Simulation summary

1. Ru in P63/mmc, F trapped at a vacancy, F next to 3 Ru, including the vacancy's formation, F taken from F2 gas: r2SCAN+rVV10 on rescaled r2SCAN geometries (remark: not checked against measurements) solution energy (without zero-point energy) 1.71 eV, solution energy (with zero-point energy from r2SCAN) 1.73 eV
2. oxygen interstitial near the heterointerface of an amorphous HfO2 film on amorphous InGaZnO4, 0.5 Å into the amorphous HfO2 from interface 1, bonded to 1 O + 1 Zn at charge +2, bonded to 1 Hf + 1 In + 1 Zn at charge -2: DFT-HSE06 (remark: one site in one model; its depth differs with its charge; this method missed its lab check) effective correlation energy U (charge 0) 1.63 eV
3. isolated neutral Rh–Pt atom pair, lowest state found, E(AB) − E(A) − E(B): scalar-relativistic r2SCAN (remark: not checked against measurements; lacks spin-orbit coupling, which matters here) interaction energy (1.8 Å apart) 1.423 eV, interaction energy (2 Å apart) -2.235 eV, interaction energy (2.2 Å apart) -3.185 eV
4. gas-phase reaction InMe2(nPr) → InHMe2 + propene: ωB97M-V//PBE0-D3(BJ) (remark: not checked against measurements) reaction enthalpy at 298 K 89.5 kJ/mol, Gibbs energy of reaction at 298 K and 1 bar 43 kJ/mol, Gibbs energy of reaction at 500 K and 1 bar 8 kJ/mol, Gibbs energy of reaction at 700 K and 1 bar -26 kJ/mol
5. ordered In0.125Al0.875N in Cm, monoclinic, ruthenium incorporated on the indium sublattice (Ru_{In}), ordered alloy, chemical potentials vs. elemental references: -0.97 eV (Ru), 0 eV (In): r2SCAN with HSE06 band edges (remark: an unsure finite-size correction; not checked against measurements) formation energy with Fermi level at valence band top (charge +3) -0.25 eV, formation energy with Fermi level at valence band top (charge -3) 17.15 eV
6. cubic diamond (carbon), substitutional niobium (Nb_{C}), net charge: -1, number of unpaired electrons: 2: DFT-r2SCAN distance from Nb to C (the 4 nearest C) 1.90 Å, stretching force constant between Nb and C (the 4 nearest C) 29.5 eV/Å²
7. Si(111) with a full layer of H, one on each top Si atom, etch step H(g) → H (on its neighbour Si), with none of the surface's bonds parted (the first reaction of H• near the Si-Si back bond of (*Si)3SiH), surface unit cell of 1.15 nm²: r2SCAN+rVV10 (remark: not checked against measurements) reaction energy (from the separated reactants to the product) -0.49 eV
8. Zr(OH)6²⁻ ion in water solution, six-coordinate octahedral, total spin 0: B3LYP-D4/C-PCM with no outer waters O-H bond length of the most positive H 0.967 Å, zero-point energy 187.1 kJ/mol, harmonic wavenumber of the symmetric stretch of the bonds to Zr 535 cm-1, coordination number of Zr 6
9. OH-terminated SiO2(101) (α-cristobalite, single silanols, 4.9 OH nm⁻²), etch step (*O)2SnF2 + HF(g) → (*O)SnF3···*OH (HF adding across the Sn-O back bond; once the site has reacted with 1 HF; Sn in place of the reacting Si atom; the site also has a dative bond to *OH), 1.63 nm² supercell: r2SCAN+rVV10 zero-point correction to the activation barrier (from the adsorbed state) -0.08 eV, zero-point correction to the transition-state energy (relative to the separated reactants) 0.01 eV, zero-point correction to the adsorption energy before reaction 0.08 eV, zero-point correction to the reaction energy (from the separated reactants to the product) 0.10 eV
10. gas-phase dissociative electron attachment e⁻ + ZrCl(NMe2) → Zr(NMe2)⁻ + Cl: B2GP-PLYP-D3(BJ)//ωB97X-D3(BJ) (remark: not checked against measurements; a ground state's spin is unsure; spin-contaminated) thermochemical threshold energy at 0 K 4.94 eV
11. wurtzite GaN alloyed with B at 16.7% of the cation sites, (0001) film, +2% epitaxial strain, one Ga40B8N48 SQS supercell: r2SCAN+rVV10 (remark: not checked against measurements) static permittivity perpendicular to c (at fixed strain) 10.75, static permittivity along c (at fixed strain) 11.06
12. a-InGaZnO (In:Ga:Zn = 2:1:1), Zn atom (bonded to 5 O; to 4 O without the defect; 3.22 Å from the defect) at an O vacancy (charge 0; the missing O was bonded to 3 In and 1 Ga; nearest metals In at 1.5 Å, In at 1.9 Å, Ga at 2.4 Å, In at 2.8 Å and Zn at 3.2 Å): LAK on r2SCAN geometries (remark: such values missed their lab check; a learned potential made the glass; includes a lasting rearrangement of the glass) quadrupole coupling C_Q of ⁶⁷Zn 18.7 MHz